| crystal | symmetry | case | functional | remark | result |
|---|---|---|---|---|---|
| CoFe | Cmmm | (100) face, 5.6 Å slab | DFT (PBEsol) | - | density of states within about 0.2 eV of the Fermi level 1.156 states/eV per atom; spin polarisation near the Fermi level -60.50 %; largest spin moment on one atom 2.894 μB |
| SrRuO3 | Pnma | (001) surface, 11.1 Å film | DFT (PBEsol) | - | density of states within about 0.2 eV of the Fermi level 0.925 states/eV per atom |
| PdNiSi₂ | Pmn2₁ | (010) face, 16.1 Å slab | RPBE | - | density of states within about 0.2 eV of the Fermi level 0.400 states/eV per atom |
| zirconium carbide (ZrC) | - | thin film exposing the (001) face, thickness of about 9 Å, with substitution of the outermost Zr by Nb | RPBE | - | density of states within about 0.2 eV of the Fermi level 0.210 states/eV per atom |
| K | Im-3m | (001) surface, 15.6 Å film | DFT-LDA | doubtful: the k-mesh, or the interpolation on it, may be too coarse | density of states within about 0.2 eV of the Fermi level 0.950 states/eV per atom |
| TiMoN | Imma | (100) face, 6.2 Å slab | DFT (PBEsol) | - | density of states within about 0.2 eV of the Fermi level 0.783 states/eV per atom |
| VSnS₄ | P2/m | - | DFT-LDA | - | density of states within about 0.2 eV of the Fermi level 0.457 states/eV per atom; spin polarisation near the Fermi level 31.98 %; largest spin moment on one atom 0.666 μB |
| ordered Ta₀.₂₅Nb₀.₇₅Ru | - | thin film exposing the (010) face, roughly 12 angstroms thick, using the ordered phase's crystallographic axes, outermost niobium atoms replaced by tungsten | DFT (PBEsol) | - | density of states within about 0.2 eV of the Fermi level 0.816 states/eV per atom |
| C54 TiSi2 | Fddd | (010) surface, 4.1 Å film | DFT-LDA | - | density of states within about 0.2 eV of the Fermi level 0.755 states/eV per atom |
| FeCo2 | P-6m2 | - | DFT (PBEsol) | - | density of states within about 0.2 eV of the Fermi level 1.509 states/eV per atom; spin polarisation near the Fermi level 15.02 %; largest spin moment on one atom 1.646 μB |
| Cu3Ti-type Cu₃Sn | - | (100) face, 8.5 Å slab | r2SCAN meta-GGA | - | density of states within about 0.2 eV of the Fermi level 0.313 states/eV per atom |
| NiSiAs | F-43m | (110) surface, 9.9 Å film | DFT-LDA | - | density of states within about 0.2 eV of the Fermi level 0.454 states/eV per atom |
| VNbN2 | Cmc21 | (110) surface, 11.8 Å film | DFT (PBEsol) | - | density of states within about 0.2 eV of the Fermi level 0.509 states/eV per atom |
| Si₂CGe | P3m1 | - | DFT (PBEsol) | - | density of states within about 0.2 eV of the Fermi level 0.260 states/eV per atom; mean Fermi velocity 5.763 10⁵ m/s |
| ordered Hf₀.₅Zr₀.₅C | R3̄m | (112̄0) face, 6.6 Å slab | DFT (PBE) | doubtful | density of states within about 0.2 eV of the Fermi level 0.240 states/eV per atom |
| BaScGeSi | - | (010) film, about 8 Å thick (on the ordered crystal's own axes) | DFT (PBE) | - | density of states within about 0.2 eV of the Fermi level 0.943 states/eV per atom |
| In3AsSb2 | P-3m1 | (10-10) surface, 3.5 Å film | r2SCAN meta-GGA | doubtful | density of states within about 0.2 eV of the Fermi level 0.380 states/eV per atom |
| TiIrO₄ | Cmmm | (010) face, 13.1 Å slab | DFT (PBE) | - | density of states within about 0.2 eV of the Fermi level 0.500 states/eV per atom |
| VHfS4 | P2/m | - | DFT (PBE) | - | density of states within about 0.2 eV of the Fermi level 0.440 states/eV per atom; spin polarisation near the Fermi level 89.49 %; largest spin moment on one atom 1.314 μB |
| HfSnSe₄ | P2/m | - | DFT (PBE) | - | density of states within about 0.2 eV of the Fermi level 0.223 states/eV per atom |
| Pt₂Bi₃Sb | R3̄ | (0001) face, 11.9 Å slab | optB88-vdW | - | density of states within about 0.2 eV of the Fermi level 0.621 states/eV per atom |
| Ni₂TlS₂ | - | thin film exposing the (101) face, thickness of about 7 Å, with substitution of the outermost S by O | DFT (PBEsol) | - | density of states within about 0.2 eV of the Fermi level 0.951 states/eV per atom; spin polarisation near the Fermi level -34.91 %; largest spin moment on one atom 0.281 μB |
| Ge₄SiC₃ | P3m1 | - | DFT (PBEsol) | - | density of states within about 0.2 eV of the Fermi level 0.175 states/eV per atom |
| RuIr₂Si₆ | I4/mmm | (100) face, 5.9 Å slab | DFT (PBEsol) | - | density of states within about 0.2 eV of the Fermi level 0.521 states/eV per atom |
| ordered PtGe₀.₅Si₀.₅ | Pmn2₁ | (100) face, 7.3 Å slab | DFT (PBEsol) | - | density of states within about 0.2 eV of the Fermi level 0.432 states/eV per atom |
| TlAs | F4̄3m | - | DFT (PBE) | doubtful | density of states within about 0.2 eV of the Fermi level 0.086 states/eV per atom |
| Zr₃TaTe₈ | P2/m | two-dimensional crystal, 1-layer-thick film | PBE+D3(BJ) | doubtful | density of states within about 0.2 eV of the Fermi level 0.494 states/eV per atom |
| tungsten mononitride (WN) | P6₃mc | (112̄0) face, 8.7 Å slab | DFT (PBEsol) | - | density of states within about 0.2 eV of the Fermi level 0.574 states/eV per atom |
| BaPtZnGa | R3m | - | DFT (PBEsol) | - | density of states within about 0.2 eV of the Fermi level 0.505 states/eV per atom; mean Fermi velocity 5.303 10⁵ m/s |
| FeCoB₂ | Amm2 | (010) face, 4.3 Å slab | DFT (PBE) | - | density of states within about 0.2 eV of the Fermi level 0.901 states/eV per atom; spin polarisation near the Fermi level -46.11 %; largest spin moment on one atom 2.067 μB |
| fcc platinum | - | (001) face, 3.9 Å slab | r2SCAN+SOC | - | density of states within about 0.2 eV of the Fermi level 1.556 states/eV per atom |
| YMnAl | P4/nmm | (100) surface, 10.5 Å film | r2SCAN meta-GGA | - | density of states within about 0.2 eV of the Fermi level 0.740 states/eV per atom; spin polarisation near the Fermi level -14.11 %; largest spin moment on one atom 3.212 μB |